DFT results

According to HSE06, interstitial vanadium diffusion in tetragonal germanium dioxide (path: the lowest for long-range travel along one line, charge +2) (remark: the supercell may bias an open shell's anisotropy; not checked against measurements) has a strain derivative of the migration barrier for biaxial strain in the (001) plane (tensile positive) of -15 meV/%, a smallest signed change in migration barrier per unit tensile strain over all orientations, uniaxial stress along [100] of -59 meV/% and a maximum strain derivative of the migration barrier over orientations, uniaxial stress along [100] (tensile strain positive) of 51 meV/%. At the ωB97X-D3(BJ) level, the gas-phase protonolysis TS for SiH(CH₃)₃ + HBr → SiHBr(CH₃)₂ + CH₄ (S = 0 pathway) shows a r(H–C) for the bond being formed of 1.23 Å and a Mayer bond order between the bond-forming H and C atoms of 0.53. According to HSE06, Liᵢ in trigonal yttrium oxyfluoride (μi = μi(pure element) for every species) (remark: a lower state may be missing; not checked against measurements) has a defect formation energy at mid-gap of -0.45 eV, a most stable charge state with the Fermi level at midgap of 1 e and a formation energy E_f of the defect with charge +1 for a Fermi level at the top of the valence band of -3.77 eV. According to optB88-vdW//rev-vdW-DF2, the reaction SiH3Cl* → SiH3* + Cl* on Ni-terminated δ-Ni2Si(100) (axes b < a < c) precovered with 2.9 CH2CHCH2 per nm² (1.05 nm² cell) (remark: the same calculation in rev-vdW-DF2 missed its lab check on clean surfaces' barriers; the layer rearranges into a higher form than its reference, and a lower one may exist; the barrier may be too high, as the path starts above the reactants' lowest state; the barrier may be too low, as DFT didn't follow the whole path) has an Ea from the adsorbed reactant of 0.92 eV and an activation energy of the reverse reaction from the separately adsorbed products of 1.16 eV. According to r2SCAN, an O atom (bonded to 1 In and 2 Ga; 2.31 Å from the defect) at an O vacancy (charge +2; the missing O was bonded to 1 In and 2 Ga; nearest metals Ga at 1.7 Å, Ga at 2.3 Å, In at 2.5 Å, Ga at 3.0 Å and Ga at 3.2 Å) in a-InGaO (In:Ga = 1:5) (remark: such values missed their lab check; a learned potential made the glass) has a NQCC C_Q for ¹⁷O of 5.14 MHz and an EFG asymmetry parameter η of 0.39. According to HSE06, the (V_In–Ga_Zn) defect complex in monoclinic IGZO (P2/m) (cation-ordered model, 6-fold O-coordinated In site, mean neighbour distance 2.19 Å, spin moment 1 μB at charge -1 and 0 μB at charge -2) has a (-2/-1) CTL above the VBM of 1.28 eV and a (-2/-1) CTL below the CBM of 1.74 eV. According to HSE06-D3//r²SCAN+rVV10, Ru(EtCp)2 adsorbed on hydroxylated monoclinic HfO2(001), with 7.6 bridging OH per nm² (molecular adsorption, coverage 0.95 nm⁻²) (remark: not checked against measurements) has an adsorbate binding energy Eb (more negative = stronger binding) of -1.27 eV. According to r²SCAN+rVV10, the band of the antisymmetric deformation of CH3 bonded to Si (6 modes per cell) at the reacting site before the step O-SiMe3* + ZrCl4 → O-ZrCl3* + SiMe3Cl (earlier: SiMe3(NMe2) binds at O-H and loses NMe2 as HNMe2) on α-cristobalite SiO₂(101) with a single-silanol density of 4.9 nm⁻² (1.6 nm² per periodic cell) (remark: such values missed their lab check in r2SCAN+rVV10) has a lowest harmonic normal-mode frequency within the band of 1434 cm-1, a position of the band's highest-lying mode in the harmonic approximation of 1465 cm-1, an ω_harm for an E-field along the surface normal of 1460 cm-1 and a harmonic wavenumber for an electric field parallel to the surface of 1448 cm-1. At the HSE06 ΔSCF on r²SCAN+rVV10 geometries level, a C atom (in C5H2F5O2; bonded to H and 2 C, and to N of the surface) of reacted hexafluoroacetylacetone (enol) (split into C5H2F5O2 (on Al and N) and F (on Al)) on bare AlN(10-10) (coverage 1.08 per nm²) (remark: not checked against measurements; other products may be lower) shows a C 1s core-electron binding energy shift (ΔCEBE) relative to C bonded to H and 2 C in the free Hhfac molecule of -0.13 eV. At the r2SCAN level, brittle cleavage along a (101̄0) sheet of Si solutes occupying Ta lattice sites in hexagonal tantalum nitride (P6̄m2) (WC-type, Si at 2.95 atoms/nm² (1 per 4 primitive cells of the plane), neutral cell, cleavage between planes 1.70 Å apart, N outermost on one fracture face and Ta on the other) (remark: r2SCAN probably overstates the clean faces' magnetism) shows a rigid decohesion energy at an opening of 0.25 Å of 0.582 J/m², a rigid decohesion energy at an opening of 0.45 Å of 1.442 J/m², a rigid decohesion energy at an opening of 0.65 Å of 2.307 J/m², a rigid decohesion energy at an opening of 0.9 Å of 3.218 J/m², a rigid decohesion energy at an opening of 1.4 Å of 4.321 J/m² and a rigid decohesion energy at an opening of 2.2 Å of 4.836 J/m². According to r2SCAN, the antipolar Pbca phase of HfO₂ with La and P substituted on 6.25% and 6.25% of the cation sites, respectively (fully relaxed, single Hf₂₈La₂P₂O₆₄ SQS) (remark: not checked against measurements; the polar phase is strongly distorted) has a relative energy with respect to the ferroelectric Pca2_1 phase of 17.4 meV per formula unit. According to HSE06, an O vacancy near the interface of SiO2 on the polar faces of 4H-SiC (model 3) (1.1 Å into the amorphous SiO2 from interface 1, the Si face, (0001), of 4H-SiC against SiO2, at a site bonded to 2 Si) (remark: one site in one model; this method missed its lab check) has an isotropic hyperfine coupling constant A_iso of the 29Si nucleus with the most spin density, charge state -1 of -947.4 MHz. At the r²SCAN+rVV10 on rescaled r²SCAN geometries level, Cᵢ in trigonal diniobium nitride (P3̄1m) (other low-energy geometry: C_N with the ejected host N off-lattice, C–Nb coordination number 6, C offset 0.03 Å from the nearest ideal N site) (remark: not checked against measurements; the lowest interstitial has a host atom off its site, which may take a high barrier to reach) shows an E − E_min, E_min being r2SCAN's most stable C site (6 Nb neighbours, host N off its ideal sites), without zero-point correction of 0.09 eV. According to rev-vdW-DF2//r²SCAN+rVV10, the etch step HCl(g) → Cl (on 1 Ti) + H (on 1 O), with the surface's Ti-F formed (HCl splitting its H-Cl bond, starting over Ti and O) on fluorinated anatase TiO₂(001) with 4.7 terminal F per nm² (1.28 nm² slab cell) (remark: not checked against measurements) has an activation energy from the adsorbed state of 0.19 eV, a ΔETS (relative to the separated reactants) of 0.02 eV, a backward reaction barrier of 0.45 eV and an effective activation energy Ea,eff (largest uphill climb from any state to a later one) of 0.19 eV. At the PBEsol level, the Σ51 (551)[1-10] symmetric tilt grain boundary in fcc Cu (laterally clamped tension normal to the boundary at 0 K, bicrystal with 48 sites, least width 2.5 Å, boundary spacing 12 Å, 450 eV energy cutoff, clean bicrystal length as gauge length, tension counted positive) shows a normal stress under 18% tensile strain of 18.3 GPa, a normal stress under 21% tensile strain of 19.8 GPa, a normal stress under 22.5% tensile strain of 20.6 GPa and a normal stress under 23.25% tensile strain of 20.8 GPa. At the PBEsol with a finer k-mesh on r²SCAN+rVV10 geometries level, a tetragonal P4mm PbZr₀.₅Ti₀.₅O₃(001) slab between two Co-terminated CoAl(001) contacts held at the same potential (16 cation planes thick, ending in (Zr,Ti)O2 below and PbO above, ordered alloy, CsCl-type CoAl strained to fit the film, abrupt single-domain model, at the bottom electrode) (remark: the same calculation in r2SCAN+rVV10 missed its lab check; sensitive to spin; a band edge is near the Fermi level in r2SCAN+rVV10, so carriers may spill into the film; includes any change in the interface's bonding) shows an electron barrier change ΔΦn upon polarization switching (away from the electrode minus toward it) of 1.15 eV. At the rev-vdW-DF2 level, an ordered monolayer of the amine C10H6F17N (R-NH2 → RNH2*, R = 1H,1H,2H,2H-perfluorodecyl) on bare tetragonal SrTiO3(001), TiO2-ended (surface density 1.65 molecules per nm², 1 in each cell) (remark: this kind of calculation missed its lab check; such tilts were far too large) shows an inclination of the molecular tails to the surface normal of 67 deg. At the r2SCAN level, an O atom (bonded to 1 In, 1 Ga and 1 Zn; 3.27 Å from the defect) at an O vacancy (charge 0; the missing O was bonded to 2 In and 1 Ga; nearest metals Zn at 1.5 Å, Ga at 1.8 Å, In at 2.2 Å, In at 2.4 Å and In at 3.7 Å) in a-InGaZnO (In:Ga:Zn = 1:2:1) (remark: such values missed their lab check; a learned potential made the glass) shows a NQCC C_Q for ¹⁷O of 5.25 MHz and an EFG asymmetry parameter η of 0.63. At the ωB97M-V/SMD//B3LYP-D4 level, the first intermediate in the aqueous cleavage of the Ti-O bond of Ti(OH)F₂-OTi(OH)₃ (a cluster model of TiO₂) by HF with H₃O⁺ (3 further explicit waters, etchant at 1 mol/L, its parts already together, a path on which the metal first binds the new group; at this point: with the bond whole and a new group other than water on the metal) shows a Wiberg bond index (WBI) for the Ti-O bond to the departing group of 0.78, a q_IAO(central Ti) of 1.61 e and an IAO charge on the leaving O of -0.68 e. According to r²SCAN on HSE06 geometries, Rh_Si in 4H-silicon carbide (polytype: 4H, defect charge: -2, total spin: 3/2, Si site: hexagonal, approx. defect point group: C3v) has a total carbon spin population of 1.15 electrons, a total rhodium spin population of 1.35 electrons and a total silicon spin population of 0.50 electrons. According to LDA, Mn substituting for Si at the (101) twin boundary in C54 TiSi₂ (2.49 solutes/nm², a < b < c setting) has a Mn impurity moment of 2.39 μ_B. According to r2SCAN, an In atom (bonded to 6 O; 3.89 Å from the defect) at an O vacancy holding one H (charge +1; as H on metal; the missing O was bonded to 2 In and 2 Ga; nearest metals Ga at 2.0 Å, In at 2.0 Å, In at 2.2 Å, Ga at 2.5 Å and Ga at 3.7 Å) in a-InGaO (In:Ga = 2:1) (remark: such values missed their lab check, which had only other elements; a learned potential made the glass) has a ¹¹⁵In NMR quadrupolar coupling parameter C_Q of -152 MHz and an EFG asymmetry parameter η of 0.56. According to r²SCAN on HSE06 geometries, Ru_Zr in baddeleyite (zirconia) (charge 0, spin 1, about C1 symmetry, nucleus: Zr with 7 O at 2.06 to 2.30 Å, 3.34 Å from the atom with the most spin) (remark: hardly checked against measurements for such a metal; the isotropic part is numerically unsure by about 3 MHz; the isotropic part lacks core polarization; in a test radical the isotropic part was over 25% off the all-electron value) has an isotropic component of the ⁹¹Zr hyperfine tensor of -7.00 MHz. At the LDA level, a parallel bilayer of MgBr2 midway between AbC AbC and AbC BcA stacking (stacking notation starts at the bottom, capitals mark anions) (remark: not checked against measurements) shows an E − E(AbC AbC) of 11.07 meV per unit cell and a vdW gap d_vdW (atomic plane to atomic plane) of 3.260 Å.